Simulation summary

At the r²SCAN level, barium titanium selenide (BaTiSe3) (Cmc21, No. 36) shows a magnetic moment per atom of 0.00 μB per atom.
At the r2SCAN+rVV10 level, silicon ditelluride (SiTe2) (I-43m, No. 217) shows a magnetic moment per atom of 0.00 μB per atom.